First-principles data

HSE06 gives Pb₄SSeTe₂ [P2/m] a theoretical largest energy gap near the Fermi level of 1.005 eV and a theoretical occupied-unoccupied gap of 1.005 eV.